DFT results

r2SCAN gives tetragonal In2 Nb1 Pd9 (space group P4/mmm, No. 123) an occupation n_5p per In atom of 1.9 and a barycentre of the filled part of the In 5p band referenced to the Fermi energy of -3.66 eV.
r2SCAN gives TaNb2Mo (space group P4/mmm) a plasma energy of 7.78 eV, an rms band velocity at the Fermi level of 6.07 ×10⁵ m/s, a ρλ of 5.51 ×10⁻¹⁶ Ω m², a plasma frequency along the direction where it is lowest of 7.76 eV, a max. plasma freq. of 7.81 eV and a ρλ along the most favorable axis of 5.44 ×10⁻¹⁶ Ω m².
r²SCAN+rVV10 predicts that hydrochlorothiazide form I (C<sub>7</sub>H<sub>8</sub>ClN<sub>3</sub>O<sub>4</sub>S<sub>2</sub>) has a V/N of 11 A^3/atom.
r2SCAN predicts that tetragonal Fe1 Hf1 In5 (space group P4/mmm, No. 123) (remark: metallic, and in good metals electrons carry most of the heat) has a Pugh ratio (K/G) of 2.41, a longitudinal elastic wave velocity (v<sub>l</sub>) of 3.71 km/s, a shear-wave speed c<sub>s</sub> of 1.92 km/s, a mean sound velocity v<sub>m</sub> of 2.15 km/s, a Debye temperature of 231 K and an amorphous limit of the lattice thermal conductivity of 0.55 W/m-K.
r2SCAN gives La6Ir3O (space group Cmc21) a plasma energy of 1.57 eV, an rms band velocity at the Fermi level of 2.01 ×10⁵ m/s, a ρλ of 43.9 ×10⁻¹⁶ Ω m², a plasma frequency along the direction where it is lowest of 1.50 eV, a max. plasma freq. of 1.66 eV and a ρλ along the most favorable axis of 39.7 ×10⁻¹⁶ Ω m².
r2SCAN predicts that Mg2Au4Zn (space group C2/m) has a density of states at the Fermi level with spin-orbit coupling of 0.31 per eV per atom.
r²SCAN+rVV10 predicts that hexagonal As2 Ca3 P1 (space group P-62m, No. 189) has an electron DOS effective mass of 0.71 m0, an electron effective density of states (Nc) at 300 K of 1.5e+19 cm^-3, a spacing of the two lowest CBs of 0.32 eV, a hole effective mass of 0.52 m0, a density-of-states mass m<sub>d</sub>* for holes of 0.82 m0 and an effective DOS N<sub>v</sub> (T = 300 K) of 1.9e+19 cm^-3.
r²SCAN+rVV10 gives K2PtTeS (space group Imm2) a hole mass along the a-axis of 0.51 m0, a hole effective mass along the c axis of 5.8 m0 and a hole mass along the b-axis of 14 m0.